DFT results

- amorphous In-Ga-Zn-O (In:Ga:Zn = 2:1:1), In atom (bonded to 5 O; 3.04 Å from the defect) at an O vacancy holding one H (charge -1; as H on metal; the missing O was bonded to 1 In and 2 Ga; nearest metals Ga at 1.8 Å, In at 2.1 Å, Ga at 2.7 Å, In at 3.2 Å and Zn at 3.3 Å): DFT-r2SCAN (remark: not checked against measurements; a learned potential made the glass; it may ionize in a larger cell; metals trap two of the electrons, and in HSE06 such forms are almost never as stable as charge +1; includes a lasting rearrangement of the glass; without the cell's charged background, about 0.2 eV higher per unit of positive charge; with the core hole its sign may differ) initial-state In 1s binding-energy shift (relative to its element's mean in the defect-free film) 0.18 eV, initial-state In 1s binding-energy shift (relative to the same atom without the defect) 0.02 eV
- low-density amorphous InGaZnO4 (4.75 g/cm³), In atom (bonded to 5 O; 3.86 Å from the defect) at interstitial H (charge -1; as a hydroxyl; nearest metals Ga at 2.3 Å, Zn at 2.4 Å, In at 2.6 Å, Zn at 2.9 Å and In at 3.0 Å): DFT-r2SCAN (remark: not checked against measurements; a learned potential made the glass; metals trap two of the electrons, and in HSE06 such forms are almost never as stable as charge +1; without the cell's charged background, about 0.2 eV higher per unit of positive charge; with the core hole its sign may differ) initial-state In 1s binding-energy shift (relative to its element's mean in the defect-free film) 0.65 eV, initial-state In 1s binding-energy shift (relative to the same atom without the defect) -0.06 eV
- amorphous In2O3, In atom (with a share of the trapped electrons; neighbours O at 2.07, 2.11 and 2.16 Å; nearest metal In at 2.80 Å; 1.76 Å from the defect) at an O vacancy (charge 0; the missing O was bonded to 4 In; nearest metals In at 1.8 Å, In at 2.0 Å, In at 2.6 Å, In at 3.0 Å and In at 3.7 Å): DFT-r2SCAN (remark: not checked against measurements; a learned potential made the glass; it may ionize in a larger cell; with the core hole its sign may differ) initial-state In 1s binding-energy shift (relative to its element's mean in the defect-free film) 0.44 eV, initial-state In 1s binding-energy shift (relative to the same atom without the defect) 0.29 eV
- amorphous In-Ga-Zn oxide (In:Ga:Zn = 10:1:1), In atom (bonded to 6 O; 3.73 Å from the defect) at an O vacancy holding two H (charge +2; as one H on metal and a hydroxyl; the missing O was bonded to 4 In; nearest metals In at 2.1 Å, In at 2.2 Å, In at 2.3 Å, In at 2.3 Å and In at 3.4 Å): DFT-r2SCAN (remark: not checked against measurements; a learned potential made the glass; without the cell's charged background, about 0.2 eV higher per unit of positive charge; with the core hole its sign may differ) initial-state In 1s binding-energy shift (relative to its element's mean in the defect-free film) -0.15 eV, initial-state In 1s binding-energy shift (relative to the same atom without the defect) 0.40 eV
- amorphous In-Ga-Zn-O (In:Ga:Zn = 4:2:3), In atom (bonded to 6 O; 2.72 Å from the defect) at an O vacancy holding one H (charge -1; as H on metal; the missing O was bonded to 1 In, 1 Ga and 2 Zn; nearest metals In at 1.4 Å, In at 2.1 Å, In at 2.1 Å, Zn at 3.0 Å and Ga at 3.4 Å): DFT-r2SCAN (remark: not checked against measurements; a learned potential made the glass; metals trap two of the electrons, and in HSE06 such forms are almost never as stable as charge +1; without the cell's charged background, about 0.2 eV higher per unit of positive charge; with the core hole its sign may differ) initial-state In 1s binding-energy shift (relative to its element's mean in the defect-free film) 0.78 eV, initial-state In 1s binding-energy shift (relative to the same atom without the defect) 0.09 eV
- In-Zn-O in the amorphous phase (In:Zn at. ratio 1:3), In atom (bonded to 5 O; 3.37 Å from the defect) at an O vacancy (charge +2; the missing O was bonded to 1 In and 3 Zn; nearest metals Zn at 2.1 Å, In at 2.2 Å, Zn at 2.3 Å, Zn at 2.4 Å and In at 3.4 Å): DFT-r2SCAN (remark: not checked against measurements; a learned potential made the glass; includes a lasting rearrangement of the glass; without the cell's charged background, about 0.2 eV higher per unit of positive charge; with the core hole its sign may differ) initial-state In 1s binding-energy shift (relative to its element's mean in the defect-free film) 0.10 eV, initial-state In 1s binding-energy shift (relative to the same atom without the defect) -0.12 eV
- amorphous In-Ga-Zn-O (In:Ga:Zn = 1:2:1), In atom (neighbours O at 2.08, 2.10, 2.10, 2.16, 2.22 and 2.48 Å; nearest metal In at 3.20 Å), non-defective cell, melt-quench realization 4: DFT-r2SCAN (remark: not checked against measurements; a learned potential made the glass) initial-state In 1s binding-energy shift (relative to its element's mean in the defect-free film) -0.37 eV
- amorphous In-Ga-Zn-O (In:Ga:Zn = 3:1:2), In atom (bonded to 6 O; 3.79 Å from the defect) at an O vacancy holding one H (charge +1; as H on metal; the missing O was bonded to 1 In, 1 Ga and 2 Zn; nearest metals Zn at 2.0 Å, Zn at 2.0 Å, In at 2.5 Å, Ga at 2.9 Å and Ga at 3.2 Å): DFT-r2SCAN (remark: not checked against measurements; a learned potential made the glass; without the cell's charged background, about 0.2 eV higher per unit of positive charge; with the core hole its sign may differ) initial-state In 1s binding-energy shift (relative to its element's mean in the defect-free film) -0.18 eV, initial-state In 1s binding-energy shift (relative to the same atom without the defect) -0.03 eV
- amorphous In-Ga-Zn-O (In:Ga:Zn = 5:1:3), In atom (bonded to 5 O; to 6 O without the defect; 2.36 Å from the defect) at an O vacancy holding two H (charge 0; as two H on metals; the missing O was bonded to 3 In and 1 Ga; nearest metals Ga at 1.9 Å, In at 2.3 Å, In at 2.3 Å, In at 2.4 Å and In at 3.5 Å): DFT-r2SCAN (remark: not checked against measurements; a learned potential made the glass; with the core hole its sign may differ) initial-state In 1s binding-energy shift (relative to its element's mean in the defect-free film) 0.50 eV, initial-state In 1s binding-energy shift (relative to the same atom without the defect) 0.27 eV